zincblende gallium arsenide (F-43m), Pd_{Ga} center, charge -1, spin 1, about C3v symmetry, nucleus: As with 4 Ga at 2.44 to 2.45 Å, 6.25 Å from the atom with the most spin, mean of 3 alike | PBEsol on HSE06 geometries (remark: the ground state is unsure; sensitive to the k-mesh; rough, as it's sensitive to the k-mesh) | arsenic-75 quadrupolar coupling constant C_Q -7.84 MHz